First-principles data

Q: What does transition-state theory on r2SCAN-D4//PBE0-D3(BJ) give for the gas-phase reaction Ge(OiPr)4 → GeH(OiPr)3 + Me2CO (remark: not checked against measurements)?
A: The log10 k_uni (s⁻¹) in the high-pressure limit at 200 °C is -11.3, the log10 k_uni (s⁻¹) in the high-pressure limit at 300 °C is -7.0 and the log10 k_uni (s⁻¹) in the high-pressure limit at 400 °C is -3.9.

Q: What does DFT-PBEsol give for a single Sn atom adsorbed on Mo(110) (remark: the same calculation in r2SCAN+rVV10 missed its lab check on barriers)?
A: The lowest hopping diffusion barrier is 0.426 eV.

Task: estimate the PBEsol ΔSCF on HSE06 geometries result for a Si atom (bonded to 4 Si at 2.40 to 2.50 Å; 1.9 Å into the Si from the interface) in a stack of Si4O5N2 on Si(001) (remark: atoms' shifts narrowly missed their lab check; one small model of the interface; the frozen core made Si's shifts 12% too large in test molecules).
Answer: E_B − ⟨E_B⟩ for Si 2p (average taken inside the Si layer) 0.29 eV, initial-state Si 2p core-level shift with respect to the average line position in the Si interior 0.30 eV and Si 2p binding-energy shift due to final-state effects (reference: average line inside the silicon) -0.01 eV

Task: estimate the DFT-r2SCAN result for the N_O–V_In pair in c-diindium trioxide (charge +4, C1 symmetry, local vibrational mode: the 2nd highest of 6 found about its light atoms) (remark: its lab check passed, but had no case like this; further local modes may be missing).
Answer: ν_harm 1311 cm^-1 and harmonic vibrational frequency with the defect's ¹⁴N replaced by ¹⁵N 1284 cm^-1

Q: What does r2SCAN+rVV10//PBE0-D3(BJ) give for the gas-phase reaction Al(N(CH3)2)2(CH3O) → Al(N(CH3)2)(CH3O) + N(CH3)2 (remark: not checked against measurements)?
A: The reaction enthalpy at 298 K is 347.8 kJ mol⁻¹.

Task: estimate the HSE06 on r2SCAN geometries result for an O atom (bonded to 1 In and 3 Zn; 2.81 Å from the defect) at interstitial H (charge -1; as a hydroxyl; nearest metals Zn at 2.3 Å, Zn at 2.4 Å, Ga at 3.0 Å, In at 3.0 Å and Zn at 3.0 Å) in amorphous InGaZnO4 of low density (5.53 g/cm³) (remark: such values missed their lab check; a learned potential made the glass; metals trap two of the electrons, and in HSE06 such forms are almost never as stable as charge +1; includes a lasting rearrangement of the glass; the sign means little, as η is near 1).
Answer: ¹⁷O C_Q 3.76 MHz

Q: What does HSE06+rVV10 on r2SCAN+rVV10 geometries give for one Ru atom on free-standing pristine hexagonal bilayer SiO2 (remark: the same calculation in r2SCAN+rVV10 missed its lab check)?
A: The −ΔE_ads at the most stable site, relative to the free atom is 0.05 eV and the energy of the transition state for crossing the sheet, with the free atom as zero is 0.24 eV.

Task: estimate the CCSD(T)//PBE0-D3(BJ) result for the gas-phase reaction Ru(CH2CHCHCH2)(PhEt) → Ru(CH2CHCHCH2) + PhEt (PhEt: ethylbenzene) (remark: not checked against measurements).
Answer: reaction enthalpy at 298 K 338.0 kJ mol⁻¹

Task: estimate the r2SCAN+rVV10 result for monoclinic (P21/c) ZrO2 with Al on 12.5% of the cation sites and compensating vacancies on 3.12% of the O sites, with the dopants filling adjacent cation planes in turn, normal to the polar phase's a axis (stress-free, Zr28Al4O62 cell).
Answer: crystal density 5.553 g/cm^3 and effective polar phonon frequency 346 cm^-1

Task: estimate the PBEsol + non-self-consistent spin-orbit coupling on rescaled r2SCAN geometries result for an unsupported (110) film with a thickness of 1.75 nm, made of elemental rhodium in No. 225 (13 atomic layers) (remark: functionals differ widely on its moments).
Answer: DOS at E_F 1.37 states/(eV atom)

Q: What does ωB97M-V//ωB97X-D3(BJ) give for gaseous Te(SiH3)Cl (name: chloro(silyl)tellurium) (remark: not checked against measurements)?
A: The IP_vert is 8.65 eV, the adiabatic ionization energy is 8.44 eV, the vertical first electron affinity is 0.77 eV, the EA_ad is 1.90 eV and the E(neutral) − E(anion) at the anion's equilibrium geometry is 3.03 eV.

Task: estimate the B2GP-PLYP-D3(BJ)//ωB97X-D3(BJ) result for the gas-phase dissociative ionization e⁻ + HiPr-amd → iPr-amd + H⁺ + 2 e⁻ (parent molecule: N,N'-diisopropylacetamidine) (remark: this method's mean absolute error is over its lab check's limit).
Answer: minimum energy thermochemically required for the reaction at 0 K 17.68 eV

Q: What does DFT-r2SCAN give for calcium-doped Hf0.5Zr0.5O2, monoclinic P21/c polymorph, 6.25% cation-site substitution, 3.12% of O sites vacant as compensation (clamped to the polar phase's (001) plane at +2% biaxial strain, in its own lowest orientation, one quasi-random Hf15Zr15Ca2O62 cell) (remark: not checked against measurements)?
A: The mean static relative permittivity at constant strain is 18.4, the static relative permittivity perpendicular to the film, strain fixed, long and twofold axes in-plane is 20.4, the mean electronic dielectric constant is 4.56, the smallest principal component of the clamped static dielectric tensor is 15.8, the ε_2^S (static, ε_1^S ≤ ε_2^S ≤ ε_3^S, principal values) is 18.9 and the largest eigenvalue of the static dielectric tensor at fixed strain is 20.5.

Q: What does PBE0-D3(BJ)//ωB97X-D3(BJ) give for the gas-phase electron-impact dissociative ionization e + InCl3(NH3) → InCl3⁺ + NH3 + 2e (remark: not checked against measurements)?
A: The minimum energy thermochemically required for the reaction at 0 K is 12.05 eV.

Q: What does HSE06 on r2SCAN geometries give for Na_i at the I2 fault lying in the (0001) plane in gallium mononitride in No. 186 (charge +1) (remark: not checked against measurements)?
A: The minimum segregation energy over sites in the planar fault, for the side of the polar fault on which the defect has the lower energy, negative if bound to the fault is 0.940 eV and the minimum segregation energy over sites near the planar fault, for the side of the polar fault on which the defect has the lower energy, negative if bound to the fault is 0.001 eV.

Q: What does CCSD(T)//ωB97X-D3(BJ) give for gaseous Re(OH)4 (name: tetrahydroxorhenium) (remark: not checked against measurements)?
A: The IP_vert is 8.48 eV, the adiabatic ionization energy is 7.29 eV and the vertical first electron affinity is 1.06 eV.

Task: estimate the r2SCAN+rVV10 result for polar orthorhombic (Pca21) HfO2 with Ba on 6.25% of the cation sites and compensating vacancies on 3.12% of the O sites ((001) film at +2% biaxial strain, one quasi-random Hf30Ba2O62 cell).
Answer: effective coordination number of barium 6.9, mean bond length around Ba 2.621 Å, effective coordination number of hafnium 6.4, mean bond length around Hf 2.133 Å, effective coordination number of oxygen 3.2 and mean bond length around O 2.135 Å

Q: What does r2SCAN ΔSCF give for F on S's site in 2H-MoS2 in P63/mmc (2H polytype, at the measured lattice, charge +1, atom: F with 3 Mo at 2.21 Å and 1 S at 2.80 Å, part of the defect) (remark: such values missed their lab check, which had only other elements)?
A: The ΔE_B(F 1s) relative to F_S (q = -1) is 2.55 eV, the initial-state term of ΔE_B(F 1s) (reference: F on the S site, defect charge -1) is 2.45 eV and the final-state relaxation contribution to the F 1s BE shift (reference: F on the S sublattice at charge -1) is 0.10 eV.

Task: estimate the ωB97M-V//ωB97X-D3(BJ) result for Br⁻ production by DEA to gas-phase WO2Br2 with WO2Br as the neutral fragment (remark: not checked against measurements).
Answer: minimum energy thermochemically required for the reaction at 0 K 0.59 eV

Q: What does DFT-r2SCAN give for the P_Si–V_Zr pair in zirconium(IV) silicate in No. 141 (charge -3, C2v symmetry)?
A: The average distance between the defect P atom and 2 neighboring O atoms is 1.498 Å and the net integrated spin magnetization is 0 Bohr magnetons.

Task: estimate the rev-vdW-DF2//r2SCAN+rVV10 result for MoO2Cl2 adsorbed on a full inhibitor layer of methanethiol (bound by MeSH + OH* → CH3S* + H2O; 4.5 per nm²) on OH-terminated amorphous Al2O3 (7.2 OH nm⁻²) (1.11 nm² cell) (remark: not checked against measurements; includes a rearrangement of the surface; one patch of a glass that a learned potential made; the slab has a lower form).
Answer: E_ads of the molecule (negative = bound) -0.98 eV

Q: What does optB88-vdW//rev-vdW-DF2 give for *CHCHCHCHC → *CHCCHCHC + *H over Ni(111) (remark: the same calculation in rev-vdW-DF2 missed its lab check)?
A: The E_TS − E_IS, with the adsorbed reactant as initial state is 0.76 eV.

Task: estimate the LC-ωPBE-D3(BJ)/SMD//B3LYP-D4 result for the aqueous cleavage of the Ge-Ge bond of Ge(GeH3)(SiH3)(OH)-GeH3 (a cluster model of SiGe) by HF2⁻ (3 further explicit waters, etchant at 1 mol/L, direct path with no adduct) (remark: this method missed its lab check; the change with temperature is unreliable; ωB97M-V's barriers for Ge and SiGe are far above those from measured etch rates).
Answer: base-10 logarithm of the per-bond Eyring rate in s⁻¹ at 80 °C and an etchant concentration of 1 mol L⁻¹ -12.8

Q: What does ωB97M-V/C-PCM//B3LYP-D4 give for the acid-hydrolytic rupture of the Si–N linkage of Si(NH2)3-NH2 (a molecular model of silicon nitride) by H3O⁺ in aqueous media (3 further explicit waters, etchant at 1 mol/L, associative path) (remark: this method missed its lab check; ωB97M-V's Si-N barriers are far below those from measured etch rates)?
A: The activation free energy at 25 °C (largest rise from the reactants or any earlier minimum) is 35.1 kJ mol⁻¹ and the base-10 logarithm of the per-bond Eyring rate in s⁻¹ at 25 °C and an etchant concentration of 1 mol L⁻¹ is 6.6.

Task: estimate the DFT-PBEsol result for the perovskite compound LaScO3 ((111) film at -2% biaxial strain, space group P21/c, pseudocubic axes a ≤ b ≤ c, single domain at 0 K and fixed strain) (remark: not checked against measurements).
Answer: ΔD/(ε_0 ΔE) normal to the film between E = ±1 MV/cm 29.8, out-of-plane ΔP at 1 MV/cm 2.55 μC/cm² and energy-storage density W at 1 MV/cm normal to the film 1.28 J/cm³

Task: estimate the RPBE//r2SCAN+rVV10 result for the etch step (*O)3SiCl + HCl(g) → (*O)2SiCl2 + *OH (HCl breaking the Si-O back bond) on α-cristobalite SiO2(101) with 4.9 single silanols per nm² (1.63 nm² cell) (remark: not checked against measurements).
Answer: adsorption energy ΔE_ads of the unreacted species (more negative = more strongly bound) -0.07 eV, product energy relative to the separated reactants 1.32 eV and reaction energy ΔE at the best site identified (product minus isolated reactants) 0.57 eV

Task: estimate the r2SCAN with HSE06 band edges result for an As_i center in ordered Ge0.25Si0.75 in No. 115 (an ordered alloy) (remark: a lower state may be missing; this method missed its lab check).
Answer: highest stable charge state 1 e and lowest stable charge state -1 e

Task: estimate the ωB97M-V//r2SCAN+rVV10 result for AlCl3 adsorbed on a β-Si3N4(0001) surface terminated with 6.0 NH2 nm⁻² and 6.0 NH nm⁻² (coverage 0.67 per nm², intact) (remark: not checked against measurements; counts from the monomer, though the vapour can be largely dimers).
Answer: E_slab+ads − E_slab − E_ads,free -2.38 eV

Q: What does DFT-r2SCAN give for glide on (10-11) with slip vector 1/3[-12-10] in elemental ruthenium in No. 194?
A: The modulus of the Burgers vector for this slip is 2.704 Å.

Q: What does rev-vdW-DF2//r2SCAN+rVV10 give for (cyclopentadienyl)trimethoxohafnium adsorbed on a full inhibitor layer of aniline (bound by aniline → C6H6N* + ½ H2; 2.0 per nm²) on clean (110) surface of tungsten (1.48 nm² cell) (remark: not checked against measurements)?
A: The E_ads of the molecule (negative = bound) is -0.92 eV.

Task: estimate the r2SCAN molecular dynamics result for the recoil ejection of SiCl from the surface of Cl/Si(100) at a coverage of 3.4 nm⁻² (substrate initially bare with p(2×2) buckled dimers) (kick along the outward normal to the group SiCl as a whole, which has 3 Si-Si bonds to the surface and whose Si lies 1.94 Å below the highest atom, 1.18 nm² cell at 0 K, one trajectory after a recoil of 9.252 eV).
Answer: potential energy change at 119.84 fs 6.91 eV and potential energy change at 157.23 fs 7.07 eV

Task: estimate the r2SCAN+SOC result for Zr5Sn3B in P63/mcm (r2SCAN structure).
Answer: ρ₀λ product along a (constant mean free path approximation) 46.4 ×10⁻¹⁶ Ω m², ρλ along the c axis at constant λ 12.3 ×10⁻¹⁶ Ω m² and ρ_0λ from the directionally averaged conductivity in the constant-mean-free-path approximation 24.1 ×10⁻¹⁶ Ω m²